Calculated properties

Formula & Symmetry & Theory & Distance to the convex hull [meV/atom] & Cohesive energy [eV per atom] & Mass per unit volume [g/cm3] \\
\hline
C$_{16}$H$_{23}$N$_{3}$O$_{5}$ & P1 & r2SCAN+rVV10 & 186 & 4.66 & 1.41 \\